DFT results

a-InGaZnO4 at a low density of 4.75 g/cm³, H atom (neighbours In at 1.76 Å (which has 4 O), Zn at 1.93 Å (3 O); nearest O at 2.67 and 2.92 Å) at an O vacancy holding one H (charge 0; as H on metal; the missing O was bonded to 1 In, 1 Ga and 1 Zn; nearest metals In at 2.1 Å, Zn at 2.1 Å, Ga at 3.0 Å, Ga at 3.5 Å and Zn at 3.7 Å); LAK on r²SCAN geometries (remark: not checked against measurements; a learned potential made the glass; this form is never the stable one in HSE06); isotropic ¹H hyperfine coupling: 5.8 MHz; principal ¹H hyperfine value (smallest in size): 4.7 MHz; principal ¹H hyperfine value (middle in size): 4.7 MHz; principal ¹H hyperfine value (largest in size): 7.9 MHz